First-principles data

Crystal & Symmetry & System & Method & Remark & Defect formation energy [eV] \\
\hline
MoW$_{3}$S$_{4}$Te$_{4}$ & P3m1, No. 156 & $\mathrm{Va_{Te}}^{0}$ defect (site 3 of 4), supercell size: 36 atoms, reference: pure elements & PET-OMat-S (machine-learned potential) & doubtful: it includes the strain energy of another functional's geometry & 1.92 \\
InAl3O6 & R3 & neutral O vacancy (4-fold site), 40-atom cell, from the pure elements & PBE & - & 4.51 \\
NiCo$_{3}$Si$_{8}$ & Pm$\bar{3}$m, No. 221 & $\mathrm{Va_{Si}}^{0}$ defect, supercell size: 24 atoms, reference: pure elements & MACE-MPA-0 (machine-learned potential) & - & 1.94 \\
Nb$_{2}$S$_{3}$Te & Pmn2$_{1}$, No. 31 & $\mathrm{Va_{Nb}}^{0}$ defect (5-fold site), supercell size: 24 atoms, reference: pure elements & PBE+D3(BJ) & - & 4.15 \\
Al$_{5}$InP$_{6}$ & P3m1, No. 156 & $\mathrm{Va_{P}}^{0}$ defect (site 2 of 6), supercell size: 48 atoms, reference: pure elements & MACE-MPA-0 (machine-learned potential) & - & 3.60 \\
CuBa$_{2}$O$_{2}$Se & P4/mmm, No. 123 & $\mathrm{Va_{Ba}}^{0}$ defect, supercell size: 24 atoms, reference: pure elements & PET-OMat-S (machine-learned potential) & - & 5.81 \\
Mo$_{3}$WN$_{4}$ & P$\bar{6}$m2, No. 187 & $\mathrm{N_{i}}^{0}$ defect, supercell size: 32 atoms, reference: pure elements & LDA & - & 2.67 \\
Ta$_{2}$O$_{5}$ & Cmmm, No. 65 & $\mathrm{Va_{O}}^{0}$ defect (site 1 of 3), 28-atom supercell, O-rich conditions & SevenNet-0 (machine-learned potential) & - & 5.11 \\